Simulation summary

formula  space group  case  functional  remark  ΔE_f [eV per atom]
WMo2TaSe8  P3m1  -  SevenNet-0 (machine-learned potential)  doubtful: it includes the strain energy of another functional's geometry  -0.71
trigonal C1 Cu1 S2 Sb2  P3m1, No. 156  -  HSE06  -  0.50
cubic caesium hexafluorogermanate  Fm-3m, No. 225  -  SevenNet-l3i5 (machine-learned potential)  -  -2.82
orthorhombic Ga3 Hf2  Cmcm, No. 63  -  r2SCAN  doubtful: it includes the strain energy of another functional's geometry  -0.45
CeIrAl4Ge2  P4/mmm  -  r2SCAN  -  -0.69
trigonal Co4 Ni1 Rh1  P3m1, No. 156  -  PBEsol  -  0.06
hexagonal Ag2 P1 Sb1 Sr2  P-6m2, No. 187  -  r2SCAN  -  -0.85
trigonal O1 Y2  P-3m1, No. 164  -  r2SCAN  -  -2.01
monoclinic Cd2 K2 Pb1 Te4  C2/m, No. 12  -  r2SCAN  -  -0.81
monoclinic Ag3 Ga2 In1 Se6  C2/m, No. 12  -  BEEF-vdW  -  -0.29
rhombohedral Au2 Ga2 Mg2 Zr1  R-3m, No. 166  -  PET-MAD-S 1.6 (machine-learned potential)  -  -0.53
TaMnCoAl  F-43m  -  GAM  -  -0.18
Au2N4TeSe  P-1  P-1 order with 67% unlike pairs  rev-vdW-DF2  doubtful: the cell isn't fully relaxed  0.01
monoclinic C7H8N4O  P2_1, No. 4  -  r2SCAN+rVV10  doubtful: it includes the strain energy of another functional's geometry  -0.18
monoclinic Ba1 Fe2 N4 O14  C2/c, No. 15  -  r2SCAN  doubtful: it includes the strain energy of another functional's geometry  -0.73
orthorhombic N2 O1 Sc1 Ta1  Fmmm, No. 69  -  r2SCAN  -  -1.93
Pb3HgSnS5  R3m  -  MACE-MPA-0 (machine-learned potential)  -  -0.39
CrSBr  C2/m  -  rVV10  -  -0.92
orthorhombic Pt3 Ta2  Immm, No. 71  -  PET-MAD-S 1.6 (machine-learned potential)  -  -0.72
tetragonal Cu1 F6 Ta1  P4_2/mcm, No. 132  -  r2SCAN  -  -2.88
NbPtAg3Pd  P1  -  r2SCAN-L  doubtful: it includes the strain energy of another functional's geometry  -0.06
hexagonal Sb1 Ta5  P-62m, No. 189  -  MS-B86bl  -  0.17
orthorhombic Cs3 O2 P1 S2  Imm2, No. 44  -  LDA  doubtful: it includes the strain energy of another functional's geometry  -1.77
tetragonal As1 Ca2 Cs2 P1  P4mm, No. 99  -  LAK  -  -0.96